## Si(100)-(2×1), with one H on each dimer atom, reaction Si-H* + SiCl4 → Si-SiCl3* + HCl (ligand exchange on a hydrogen-ended surface), 1.18 nm² cell
rev-vdW-DF2//r2SCAN+rVV10 results
remark: not checked against measurements
forward reaction barrier from the adsorbed state: 1.84 eV
relative energy of the transition state (zero = separated reactants): 1.54 eV
reverse barrier from the adsorbed products: 1.37 eV
overall energy barrier including desorption (largest rise from any state to a later one): 1.84 eV

## α-cristobalite SiO2(101) with 4.9 single silanols per nm², reaction O-MoCl4* + AlEt3 → O-MoEtCl3* + AlEt2Cl (ligand swap with a co-reactant; following O-H* + MoCl5 → O-MoCl4* + HCl; the grafted Mo is bonded to one O of the surface), 1.63 nm² cell
r2SCAN+rVV10 results
remark: not checked against measurements; no saddle was found; the barrier from the intact adsorbed state is unknown
Ea from the start of the path: 0.00 eV
overall energy barrier including desorption (largest rise from any state to a later one): 1.35 eV

## fluorinated α-phase Al2O3(0001) with 15.3 F per square nanometre, ligand transfer F* + AlCl(CH3)2 → Cl* + AlF(CH3)2, which hands Cl to a top Al atom (originally bonded to 3 O and 3 F), in-plane supercell area: 1.37 nm2
RPBE//r2SCAN+rVV10 results
remark: r2SCAN+rVV10 missed its lab check on barriers; a surface atom is also pulled from its site
intrinsic barrier from the adsorbed state: 1.42 eV
apparent activation barrier relative to the separated reactants: 1.65 eV
reverse barrier from the adsorbed products: 0.61 eV

## otherwise H-covered Si(001)-(2×1) with SB steps (rebonded), reaction BH3(g) → BH2* + H* (dissociative adsorption; BH2 goes to the Ge atom and H to the Si atom) at two neighbouring rebonded atoms at a step's foot (bare Si and bare Ge), 4.73 nm² simulation cell
r2SCAN+rVV10 results
remark: this method missed its lab check on barriers; a lower path may exist; no saddle was found
Ea from the start of the path: 0.00 eV

## GaN(0001), with three Cl for every four top Ga atoms, etch step *GaCl + *N + HF(g) + H2O(g) → *GaCl-F + *N-H + H2O(g) (HF splitting its H-F bond over GaCl and N, with H2O as the proton's relay), initial d(N–Ga) = 1.93, 1.94, 1.95, 1.98 Å at one N site, 1.05 nm² supercell
HSE06-D3(BJ)//r2SCAN+rVV10 results
remark: not checked against measurements; a higher saddle may lie on the way; other bonds change too; the polar slab has an unscreened field; the saddle covers only a later part of the step
intrinsic barrier from the adsorbed state: 1.90 eV
apparent activation barrier relative to the separated reactants: 0.67 eV
overall barrier including desorption (largest rise from any state to a later one): 1.95 eV

## β-Si3N4(0001) with 6.0 OH and 6.0 NH per nm², reaction O-H* + Ru(dmpd)2 → O-Ru(dmpd)* + Hdmpd (Ru(dmpd)2 = bis(2,4-dimethylpentadienyl)ruthenium), 1.50 nm² cell
r2SCAN+rVV10 results
remark: this method missed its lab check on barriers; a lower path may exist; the saddle may be that of another motion; the slab has a lower form
transition-state energy relative to the adsorbed state: 1.03 eV
ΔETS (vs. separated reactants): 0.13 eV

## amorphous SiN:H containing 20 at.% hydrogen (modeled as Si44N62H26), reaction Si-N + H2O → Si-OH + H-N of one molecule with one Si-N bond, representative scissile bond of 1.8 Å, attacked Si center 4-fold coordinated by N, departing N 3-fold by Si, angled 113° and 140° from that bond
PBE0-D3(BJ) on r2SCAN+rVV10 geometries results
remark: barely checked against measurements; the glass is a bond-switching model; probably about 0.2 eV too low, to judge by coupled cluster on molecules; the attacked bond doesn't fully break
barrier to reaction from the molecule's energetically most favourable state beside the bond: 2.23 eV

## bare monoclinic HfO2(-111), etch step CHF3(g) → CF2 (near the surface, with no covalent bond to it) + F (on 1 Hf) + H (on 1 O) (CHF3 breaking its C-F bond), 1.31 nm² cell
RPBE//r2SCAN+rVV10 results
remark: not checked against measurements; a lower path may exist
intrinsic barrier from the adsorbed state: 0.92 eV
apparent activation barrier relative to the separated reactants: 1.04 eV
activation energy of the reverse reaction: 0.20 eV
max_(i<j) (Ej − Ei) along the reaction path: 1.04 eV

## bare W(110), reaction [CH3O3S]* + MoCl5 → Cl* + [CH3O3S]MoCl4* at a full inhibitor layer of methanesulfonic acid (bound by MeSO3H → CH3SO3* + ½ H2; 6.1 per nm²), 1.48 nm² cell
rev-vdW-DF2//r2SCAN+rVV10 results
remark: not checked against measurements; from a constrained structure, not a true saddle; the adsorbed precursor is ionized, so this holds only at about one per cell
transition-state energy relative to the adsorbed state: 4.62 eV

## clean Si(001)-(2×1) surface, reaction PH3(g) → PH2* + H* (dissociative adsorption; PH2 goes to the Si atom and H to the P atom) at the two atoms of one dimer (bare Si and bare P), 2.36 nm² simulation cell
RPBE//r2SCAN+rVV10 results
remark: r2SCAN+rVV10 missed its lab check on barriers; a lower path may exist; the adsorbed state is at another site
forward reaction barrier from the adsorbed state: 1.00 eV

## chlorine-terminated germanium (111) with one Ge-Cl bond per top-layer atom, etch step (*Ge)3GeCl + HF(g) → (*Ge)3GeF + HCl(g) (HF replacing Cl), lateral cell size: 1.25 nm²
r2SCAN+rVV10 results
remark: this method missed its lab check on barriers
ΔE‡ relative to the adsorbed reactants: 1.12 eV
transition state energy ETS referenced to the free reactants: 0.95 eV
reverse barrier from the adsorbed products: 0.83 eV

## clean (100)-oriented TiN surface, reaction BuCN → C5H8N* + H* (by C-H scission, on the surface's metal atoms; BuCN = pentanenitrile), 1.16 nm² periodic slab model
r2SCAN+rVV10 results
remark: this method missed its lab check on barriers
transition-state energy relative to the adsorbed state: 1.35 eV
ΔETS (vs. separated reactants): 0.30 eV